First-principles data

At the r²SCAN level, NaAcRh$_{4}$ (F$\bar{4}$3m, No. 216) shows a lowest optical vibration at Γ of 75 cm⁻¹ and a highest vibration at Γ, without the longitudinal shift of 234 cm⁻¹.

At the r2SCAN+D4 level, AuSCl (P2$_{1}$/c, No. 14) shows a lowest optical vibration at Γ of 59 cm⁻¹ and a highest vibration at Γ, with the longitudinal shift of 378 cm⁻¹.

At the r2SCAN+rVV10 level, lithium hexafluorophosphate (R$\bar{3}$, No. 148) shows a lowest optical vibration at Γ of 124 cm⁻¹ and a highest vibration at Γ, with the longitudinal shift of 941 cm⁻¹.

According to r2SCAN+D4, HoOBr (P4/nmm) has a lowest optical vibration at Γ of 71 cm⁻¹, a highest vibration at Γ, with the longitudinal shift of 598 cm⁻¹ and a least principal static permittivity of 5.49.

According to r2SCAN+rVV10, LaBi$_{3}$S$_{6}$ (P2$_{1}$/m, No. 11) has a lowest optical vibration at Γ of 17 cm⁻¹, a highest vibration at Γ, with the longitudinal shift of 309 cm⁻¹ and a mean frequency of the polar vibrations of 55 cm⁻¹.

According to r2SCAN+rVV10, AlF3 (Fd-3m) has a lowest optical vibration at Γ of 175 cm⁻¹ and a highest vibration at Γ, with the longitudinal shift of 766 cm⁻¹.

According to r2SCAN+rVV10, Ba3Hf3GeS10 (P-1) has a lowest optical vibration at Γ of 26 cm⁻¹, a highest vibration at Γ, with the longitudinal shift of 446 cm⁻¹ and a mean frequency of the polar vibrations of 73 cm⁻¹.

At the r2SCAN+rVV10 level, Ca2CdP2 (Cmc21) shows a lowest optical vibration at Γ of 85 cm⁻¹, a highest vibration at Γ, with the longitudinal shift of 347 cm⁻¹ and a mean frequency of the polar vibrations of 184 cm⁻¹.

According to r2SCAN+rVV10, LiCaSb (Pnma, No. 62) has a lowest optical vibration at Γ of 69 cm⁻¹ and a highest vibration at Γ, with the longitudinal shift of 369 cm⁻¹.

According to r2SCAN+rVV10, LiSrP (P63/mmc) has a lowest optical vibration at Γ of 95 cm⁻¹, a highest vibration at Γ, with the longitudinal shift of 451 cm⁻¹ and a mean frequency of the polar vibrations of 149 cm⁻¹.

At the r2SCAN+rVV10 level, BaYCuTe$_{3}$ (Cmcm, No. 63) shows a lowest optical vibration at Γ of 37 cm⁻¹ and a highest vibration at Γ, with the longitudinal shift of 200 cm⁻¹.

According to r2SCAN+rVV10, Li2AuAlP2 (Ibam) has a lowest optical vibration at Γ of -23 cm⁻¹ and a highest vibration at Γ, with the longitudinal shift of 454 cm⁻¹.

At the r2SCAN+rVV10 level, KSbTe$_{2}$ (P6$_{3}$/mmc, No. 194) shows a lowest optical vibration at Γ of 27 cm⁻¹ and a highest vibration at Γ, with the longitudinal shift of 170 cm⁻¹.

According to r2SCAN+rVV10, K2BaBr4 (I-42d) has a lowest optical vibration at Γ of 49 cm⁻¹, a highest vibration at Γ, with the longitudinal shift of 166 cm⁻¹ and a mean frequency of the polar vibrations of 90 cm⁻¹.

According to r2SCAN+rVV10, Sn2GeBr6 (C2/m) has a lowest optical vibration at Γ of -66 cm⁻¹ and a highest vibration at Γ, with the longitudinal shift of 182 cm⁻¹.

According to r2SCAN+rVV10, RhReAs2Te2 (P21212) has a lowest optical vibration at Γ of 105 cm⁻¹ and a highest vibration at Γ, with the longitudinal shift of 289 cm⁻¹.